Computed values

Q: What does HSE12s give for yttrium at the strontium position (Y_Sr) in cubic perovskite strontium metasilicate (sublattice concentration 1/8) (remark: doubtful: the moment doesn't fit the electron count, so bands are partly filled on this k-mesh)?
A: The calculated largest energy gap near the Fermi level is 4.719 eV, the calculated occupied-unoccupied gap is 0.000 eV, the net spin magnetisation per cell is 0.750 μ_B and the largest single-site spin moment (m_max) is 0.045 μ_B.

Task: estimate the DFT (PBEsol) result for Ge substituting for As (site 1 of 2) in Ga4As3Bi (space group C2) (1 in 18) (remark: doubtful).
Answer: ΔE_sub 0.6 eV

Task: estimate the PET-OMat-S (machine-learned potential) result for Co substituting for Ru in Mg2RuGa (space group P63/mmc) (1 in 8).
Answer: ΔE_sub 0.2 eV

Q: What does r2SCAN meta-GGA give for the (100) surface of AgBiSF2 (space group Cmcm) (3.8 Å film)?
A: The EA is 3.0 eV.

Q: What does r2SCAN meta-GGA give for the (001) surface of Ge₂Zn₂Zr (space group Cmcm) (7.6 Å thick layer)?
A: The work function Φ is 4.6 eV.

Task: estimate the r2SCAN meta-GGA result for AuBr₂ClKRb₃ (space group Pm).
Answer: average distance between Rb and its 6 nearest neighbours 3.412 Å and average distance between K and its 6 nearest neighbours 3.338 Å

Task: estimate the r2SCAN meta-GGA result for S₂Se₆TaW₃ (space group P3m1).
Answer: DOS within ~0.4 eV of EF 0.191 states/eV per atom

Task: estimate the OFR2 result for CuHfPd (space group I4mm) (remark: doubtful: it includes the strain energy of another functional's geometry).
Answer: formation energy per atom -0.5 eV atom⁻¹

Q: What does HSE06 hybrid DFT give for a thin film exposing the (110) face of ordered W₀.₄Mo₀.₆ (thickness ≈ 9 Å, Nb substituted for the outermost Mo)?
A: The calculated energy band gap is 0.0 eV.

Q: What does r2SCAN+D3(BJ)-ATM give for AgMoRu₅W (space group Amm2)?
A: The DOS within ~0.4 eV of EF is 0.725 states/eV per atom.

Task: estimate the DFT (PBEsol) result for silicon at the tin position (Si_Sn) in Pd₉Sn₂V (space group P4/mmm) (sublattice concentration 1/4).
Answer: DOS within ~0.4 eV of EF 0.566 states/eV per atom, degree of spin polarisation around EF 36.05 % and largest single-site spin moment (m_max) 1.008 μ_B

Q: What does HSE06 hybrid DFT give for the (112̄0) surface of AuC₂InTi₄ (space group P6̄m2) (6.1 Å thick layer) (remark: doubtful: it includes the strain energy of another functional's geometry)?
A: The specific surface energy is 2.2 J m⁻².

Task: estimate the SCAN+rVV10 result for a sheet of Sn4PtS3Se7 (space group Cm) (1 layer) (remark: doubtful).
Answer: ionization potential (IP) 6.3 eV

Task: estimate the HSE06 hybrid DFT result for hafnium at the platinum position (Hf_Pt) in L12 FePt₃ (sublattice concentration 1/24) (remark: not the ground state; doubtful).
Answer: net spin magnetisation per cell 36.69 μ_B

Task: estimate the PET-OMat-S (machine-learned potential) result for the (112̄0) surface of ordered In₀.₂Ga₀.₈P (space group R3m) (7.8 Å thick layer).
Answer: specific surface energy 0.7 J m⁻²

Q: What does r2SCAN meta-GGA give for Ni₆ScTi (space group P4/mmm)?
A: The DOS within ~0.4 eV of EF is 0.754 states/eV per atom.

Task: estimate the HSE06 hybrid DFT result for cadmium at the indium position (Cd_In) in InRh₇ (space group Fm3̄m) (sublattice concentration 1/4).
Answer: ΔE_sub 1.2 eV

Q: What does HISS give for the (100) surface of B₂GaP₃ (space group Imm2) (5.1 Å thick layer)?
A: The calculated energy band gap is 0.9 eV.

Task: estimate the DFT (PBEsol) result for the (100) surface of As₂CaCoRu (space group I4̄m2) (7.9 Å thick layer).
Answer: DOS within ~0.2 eV of EF 0.681 states/eV per atom

Q: What does DFT (PBEsol) give for the (010) surface of ScAu5 (space group C2/m) (4.1 Å film)?
A: The DOS within ~0.2 eV of EF is 0.525 states/eV per atom.

Q: What does BEEF-vdW give for the (010) surface of AlCdCuS₃ (space group Cm) (3.8 Å thick layer)?
A: The EA is 3.8 eV.

Q: What does HSE06 hybrid DFT give for Ag₇Au₄Sb (space group C2/m) (remark: doubtful: it includes the strain energy of another functional's geometry)?
A: The formation energy per atom is 0.0 eV atom⁻¹.

Q: What does r2SCAN meta-GGA give for the (101̄0) surface of InRuZr₆ (space group R3̄) (4.7 Å thick layer)?
A: The mean NN distance is 2.739 Å, the film thickness (nucleus to nucleus) is 2.569 Å and the minimum atomic pair distance r_min is 2.579 Å.

Task: estimate the TASK result for a 2D slab of platinum disulfide (PtS₂) (space group R3̄m) (N = 3 layers) (remark: doubtful).
Answer: me* 0.40 m_0